| crystal | symmetry | system | method | remark | result | measured |
|---|---|---|---|---|---|---|
| CrV$_{2}$MoN$_{4}$ | P$\bar{3}$m1 | - | PBEsol | - | volume per atom 8.6 Å³ per atom | - |
| VCu$_{3}$ | Pmmn | - | BLYP+SOC | - | theoretical band-gap energy 0.00 eV | - |
| B$_{3}$N$_{2}$As | R32 | -0.75% biaxial strain parallel to (0001) | GFN1-xTB (tight binding) | doubtful: it relaxed to a cell whose proportions differ from the given one's by over 8% | E(ε) − E(0) 1.756 meV per atom; mean in-plane normal stress in the tension-positive convention -3.165 GPa | - |
| K2AcBiS4 | P2/m | on the lattice of K2AcBiSe4 | r²SCAN-L | - | theoretical min. direct gap 2.146 eV | - |
| Sn | R-3m | - | PBEsol | - | bulk elastic modulus 55 GPa | Sn (I41/amd): bulk modulus = 53 GPa |
| Rh$_{7}$Ge | Pmm2 | - | MACE-MPA-0 (machine-learned potential) | - | minimum optical phonon frequency ω$_{min}$ at the Γ point (imaginary modes negative) 74.93 cm-1 | - |
| Li$_{4}$Sr$_{4}$Bi$_{3}$Sb | I4mm | [100] axis strained by +1.5%, remaining dimensions unchanged | evGW0@r²SCAN | - | theoretical band-gap energy 1.42 eV | - |
| ZrCo2Ga | Fm-3m | on the lattice of ZrPd2Ga | r2SCAN | - | electronic density of states near the Fermi level (within about 0.2 eV) 1.184 states/eV per atom; average Fermi velocity 2.404 10⁵ m/s; spin polarization P close to the Fermi level -45.15 %; largest atomic spin magnetic moment 1.466 μ_B | - |
| C$_{5}$FeO$_{5}$ | C2/c | - | HSE06+D3 | - | conduction-band effective mass 3.52 m₀ | - |
| Cd$_{4}$OS$_{3}$ | Pmn2$_{1}$ | uniaxial strain ∥ [100]: +1.5% | HSE06 | - | length of lattice vector a 8.183 Å; b-axis lattice constant 6.932 Å; c-axis lattice parameter 6.500 Å; calculated density 5.060 g/cm3; ⟨d$_{NN}$⟩ 2.343 Å; d$_{min}$(O–first shell) 2.223 Å | - |
| brownmillerite-type Ca$_{2}$Al$_{2}$O$_{5}$ | - | under 2 GPa pressure | PBEsol | - | volume per atom 11.1 Å³ per atom | - |
| Ge$_{3}$Sn$_{3}$Si$_{2}$ | Cm | +0.5% biaxial strain parallel to (001) | PBEsol | - | E(ε) − E(0) 0.350 meV per atom; mean in-plane normal stress in the tension-positive convention 0.508 GPa | - |